First-principles data

Crystal  Space group  Functional  Result
BaIn2ZrSe6  C2/c  r²SCAN  atomic volume 31 Å3/atom
Al2SiTe  I-42d  AFQMC on cohesion (against r²SCAN+rVV10)  AFQMC correction to the cohesive energy -0.09 eV/atom